Calculated properties

[r²SCAN ΔSCF on r²SCAN+rVV10 geometries] hydroxyl-covered α-Al2O3(1-102) bearing 4.1 bridging and 4.1 terminal OH per nm², O atom (bonded to C, and to Al of the surface) of intact adsorbed acetylacetone (enol), coverage 0.82 per nm² (remark: at best metastable, as a reacted form is lower): binding energy E_b of the oxygen 1s level with respect to the vacuum level of the surface without adsorbates (calibrated to one measured line) = 537.26 eV, XPS chemical shift of O 1s from the substrate component = 1.44 eV, initial-state O 1s chemical shift referenced to the substrate signal = 1.43 eV, final-state term of ΔE_B(O 1s) relative to the substrate peak = 0.01 eV
[optB88-vdW//rev-vdW-DF2] H loss from SiH3N(CH3)2* to give SiH2N(CH3)2* and H* on the Si-terminated (112) facet of tetragonal-phase MoSi2 already carrying 5.6 I adatoms per nm², 1.24 nm² cell (remark: the same calculation in rev-vdW-DF2 missed its lab check on clean surfaces' barriers; the surface itself rearranges; the layer rearranges into a higher form than its reference, and a lower one may exist; the search may have missed a lower arrangement of the layer; any barrier to entering the layer is left out): transition-state energy relative to the gas-phase reactant = 0.17 eV
[rev-vdW-DF2//r²SCAN+rVV10] amorphous SiO2 with 1.4 × 10¹⁴ free OH groups/cm², etch step (*O)3Si(OH) + HF(g) + NH3(g) → (*O)2SiF(OH) + *OH + NH3(g) (HF breaking the Si-O back bond, with NH3 as the proton's relay), at the Si that starts bonded to O at 1.62, O at 1.64, O at 1.64 and O at 1.66 Å, whose 1.66 Å bond breaks, 1.45 nm² cell (remark: r2SCAN+rVV10 missed its lab check on barriers; a higher saddle may lie on the way; one patch of a glass that a learned potential made; one site of one small amorphous model; the barrier may be largely the molecule's release from another site; the saddle may be that of another motion; the surface is metastable, as it has a lower form): forward barrier from the adsorbed state = 1.08 eV, barrier height relative to the separated reactants = -0.89 eV, energy barrier for the back reaction from the adsorbed product complex = 1.77 eV
[PBEsol ΔSCF on r²SCAN+rVV10 geometries] uncovered (0001) face of cobalt, Cl atom (bonded to 3 Co of the surface; one of 2 alike) of the adsorbed product of the step TiCl3* → TiCl2* + Cl* (earlier: TiCl4 dissociates at its bond to Cl), coverage 1.19 per nm² (remark: not checked against measurements; the product may have lower forms): ΔBE(Cl 2p3/2) vs. Cl bonded to Ti in TiCl4(g) (adsorbate-free surface work function Φ added) = -2.25 eV
[RPBE on rescaled r²SCAN geometries] cubic Mo (Im-3m), interstitial-interstitial C–H complex, 108-site supercell, 3.92 Å apart, sharing 1 host neighbour, C beside 6 Mo, H beside 4 Mo (remark: not checked against measurements; the interaction reaches far, so further shells and periodic images may matter): E_b (positive if bound) = 0.098 eV
[transition-state theory with Eckart tunneling on CCSD(T)//ωB97X-D3(BJ)] oxidative addition reaction RhH(CO)3 + HBr → RhH2Br(CO)3 in the gas phase (remark: the same calculation in ωB97M-V missed its lab check on rates; may be far slower at low pressure; its basis overbinds saddles with such heavy atoms, so the barrier is probably too low): log10 rate constant (cm3 molecule-1 s-1, 100 °C, high-P limit) = -15.0, log10 rate constant (cm3 molecule-1 s-1, 200 °C, high-P limit) = -14.6, log10 rate constant (cm3 molecule-1 s-1, 300 °C, high-P limit) = -14.4, log10 rate constant (cm3 molecule-1 s-1, 400 °C, high-P limit) = -14.2
[DFT-HSE06] 4H-CSi, interstitial Rh atom, 4H polytype, charge +2, spin 1/2, about Cs symmetry, nucleus: Rh with 6 C at 2.16 to 2.32 Å and 5 Si at 2.16 to 2.63 Å, part of the defect and with the most spin: Voronoi spin population of the atom = 0.529 electrons, s contribution to the site's PAW-sphere spin magnetisation = 0.001 electrons, p-projected spin magnetization within the atom's PAW sphere = -0.003 electrons, d-projected spin magnetization within the atom's PAW sphere = 0.534 electrons
[DFT-r2SCAN] wurtzite AlN, Ca substituting for Al paired with Sc substituting for Al, charge -1 (remark: such values missed their lab check): initial-state chemical shift of the nitrogen 1s binding energy for one atom 1.4 Å from the centre of the defect, referenced to the perfect lattice = -1.38 eV, initial-state chemical shift of the nitrogen 1s binding energy for one atom 2.1 Å from the centre of the defect, referenced to the perfect lattice = -0.54 eV, initial-state chemical shift of the nitrogen 1s binding energy for one atom 2.7 Å from the centre of the defect, referenced to the perfect lattice = -1.44 eV, initial-state chemical shift of the nitrogen 1s binding energy for one atom 2.8 Å from the centre of the defect, referenced to the perfect lattice = -1.43 eV, initial-state chemical shift of the nitrogen 1s binding energy for one atom 3.1 Å from the centre of the defect, referenced to the perfect lattice = -0.73 eV, initial-state chemical shift of the nitrogen 1s binding energy for one atom 3.2 Å from the centre of the defect, referenced to the perfect lattice = -0.72 eV